DFT results

With RPBE//rev-vdW-DF2, we obtain for c-[C(O)CCHCHCHCCH₂CH₂]* → CCHCHCHCCH₂CH₂CO* on Rh(211) (remark: not checked against measurements) a ΔE_rxn (species adsorbed separately) of -0.66 eV.
With r2SCAN meta-GGA, we obtain for interstitial C at the Si-terminated CoSi₂(111)/Ru(0001) coincidence interface (solute coverage 1 atom per 0.86 nm², 7:13 coincidence cell, 5.2° rotation, Ru strained 2% and 2%) (remark: this method missed its lab check; an idealized interface, with no sites tried inside the Ru; the conductor would break within itself first) a Rice-Wang change in cleavage work per impurity atom (negative when embrittling), impurity left on the CoSi₂ side of the cleaved interface of 1.31 eV and a change in work of separation per unit area, solute on the CoSi₂ fracture surface of 0.25 J/m2.
With HSE06 hybrid DFT, we obtain for As on Si's site next to interstitial N in 4H-SiC (P63mc) (4H polytype, charge +1, spin 1/2, on the quasi-cubic site of Si, about C1 symmetry, nucleus: Si with 1 N at 1.72 Å and 3 C at 1.84 to 1.91 Å, 2.52 Å from the atom with the most spin, mean of 2 alike) (remark: the isotropic part lacks core polarization) a ²⁹Si A-tensor principal component of least magnitude of -66.5 MHz, a ²⁹Si hyperfine parameter A2 (principal values ordered by magnitude) of -67.3 MHz and a ²⁹Si HF tensor principal value Aii (largest in magnitude) of -82.3 MHz.
With DFT (PBEsol), we obtain for t-ZrO₂ (space group P42/nmc) with 6.25% Al on cation sites, 1.56% compensating V_O and 3.12% uncompensated V_O, each per O site (relaxed lattice parameters and positions (zero stress), one Zr₃₀Al₂O₆₁ SQS, no configurational averaging) (remark: not checked against measurements) a direction-averaged optical permittivity of 6.00.
With PBEsol on HSE06 geometries, we obtain for a zirconium vacancy in monoclinic ZrO₂ (P2₁/c) (charge -3, spin 1/2, about C1 symmetry, nucleus: Zr with 7 O at 1.96 to 2.32 Å, 4.68 Å from the atom with the most spin) (remark: this charge is never the stable one; the isotropic part lacks core polarization) a ⁹¹Zr anisotropic hyperfine coupling constant b (A∥ = a + 2b) of -0.58 MHz.
Calculations on the reaction MoF₅(g) + 13/2 SiH₃Cl(g) → MoSi₂(s) + 5/4 SiF₄(g) + 13/4 SiCl₂(g) + 39/4 H₂(g) with optB88-vdW//rev-vdW-DF2 (remark: this method missed its lab check, putting depositions too far uphill) yield an electronic reaction energy ΔEr of -2.75 eV, a ΔG_rxn (200 °C, each gas at 1 bar) of -6.54 eV, a ΔG_rxn (300 °C, each gas at 1 bar) of -7.23 eV and a ΔG_rxn (400 °C, each gas at 1 bar) of -7.94 eV.
With LAK on r2SCAN geometries, we obtain for an O atom (bonded to 2 In and 1 Ga; 2.77 Å from the defect) at interstitial H (charge -1; as a hydroxyl; nearest metals Zn at 2.4 Å, In at 2.6 Å, In at 2.6 Å, In at 2.9 Å and Zn at 3.2 Å) in a-InGaZnO₄ at a low density of 4.75 g/cm³ (remark: such values missed their lab check; a learned potential made the glass; it may ionize in a larger cell; metals trap two of the electrons, and in HSE06 such forms are almost never as stable as charge +1) a NQCC C_Q for ¹⁷O of 4.93 MHz.
Calculations on InGaZnO₄:Tl (R3m, 25% substitution on the In site, [Tl] = 3.1×10²¹ cm⁻³) (crystal with Ga and Zn in separate layers, periodic array of neutral dopants, at the undoped r2SCAN lattice, site symmetry 3m) with r2SCAN meta-GGA (remark: not checked against measurements) yield a mean Tl nearest-neighbour bond length of 2.259 Å, a shortest Tl nearest-neighbor distance of 2.251 Å, a maximum Tl–ligand bond length of 2.268 Å, an off-site displacement of the thallium atom of 0.03 Å and a mean undoped-host bond length at the substitution site of 2.188 Å.